DFT results

* the reaction SiH3Cl* → SiH3* + Cl* on Si-terminated C54-TiSi2(111) precovered with 1.7 C6H6 per nm², 1.82 nm² cell: harmonic transition-state theory on optB88-vdW//rev-vdW-DF2 (remark: the same calculation in rev-vdW-DF2 missed its lab check on clean surfaces' barriers; only an estimate, as no saddle converged) log10 of the backward rate constant in s⁻¹ (300 °C, per site at unit coverages) 8.3, log10 of the reaction probability per collision from the gas (300 °C, if the layer doesn't block it) -1.1
* elementary step HCOOH* → CHOH* + O* over Ru(10-15) in the presence of 1.8 adsorbed PhEt molecules per nm², 1.69 nm² cell, PhEt: ethylbenzene: harmonic transition-state theory on rev-vdW-DF2 (remark: this method missed its lab check on clean surfaces' barriers) log10 of the backward rate constant in s⁻¹ (300 °C, per site at unit coverages) -0.6
* elementary step SiH3Cl* → SiH3* + Cl* on the Si termination of Mo3Si(110) at 5.9 nm⁻² I precoverage, slab cell with a surface area of 1.35 nm²: harmonic transition-state theory on RPBE//rev-vdW-DF2 (remark: an adsorbed state may be short-lived) log10 of the backward rate constant in s⁻¹ (300 °C, per site at unit coverages) 9.8
* the reaction H2* + Cl* → HCl* + H* on Ru/Si-terminated CsCl-type RuSi(110) precovered with 8.2 Cl per nm², 0.97 nm² cell: harmonic transition-state theory on r²SCAN+rVV10//rev-vdW-DF2 (remark: the same calculation in rev-vdW-DF2 missed its lab check on clean surfaces' barriers; the surface itself rearranges; the layer rearranges into a lower form than its reference; the layer has a lower arrangement that the search missed; the layer rearranges into a higher form than its reference, and a lower one may exist; the search may have missed a lower arrangement of the layer) log10 of the backward rate constant in s⁻¹ (300 °C, per site at unit coverages) 1.8
* CO* → C* + O* over Co–Si-terminated CoSi(100) bearing 3.4 CO per nm², slab cell with a surface area of 1.17 nm²: harmonic transition-state theory on rev-vdW-DF2 (remark: this method missed its lab check on clean surfaces' barriers; the surface itself rearranges) log10 of the backward rate constant in s⁻¹ (300 °C, per site at unit coverages) 2.1
* surface reaction Zn(C2H5)Cl_ads → ZnCl_ads + C2H5_ads over Ir(111): harmonic transition-state theory on optB88-vdW//rev-vdW-DF2 (remark: the same calculation in rev-vdW-DF2 missed its lab check on barriers) log10 of the backward rate constant in s⁻¹ (300 °C, per site at unit coverages) 3.5, log10 of the reaction probability per collision from the gas (300 °C) 0.0
* elementary step SiH2I2* → SiH2I* + I* on NiSi(111) (Ni/Si termination, CO precoverage 8.6 nm⁻²), slab cell with a surface area of 1.16 nm²: harmonic transition-state theory on r²SCAN+rVV10//rev-vdW-DF2 (remark: the same calculation in rev-vdW-DF2 missed its lab check on clean surfaces' barriers; the surface itself rearranges; the layer rearranges into a higher form than its reference, and a lower one may exist) log10 of the backward rate constant in s⁻¹ (300 °C, per site at unit coverages) -11.0
* reaction MoCp2Cl2* + Al(CH3)2* → MoCp2Cl* + Al(CH3)2Cl* on Mo(110): harmonic transition-state theory on RPBE//rev-vdW-DF2 (remark: an adsorbate's ring lies on the surface, and has nearly left its metal; only an estimate, as no saddle converged) log10 of the backward rate constant in s⁻¹ (300 °C, per site at unit coverages) -14.0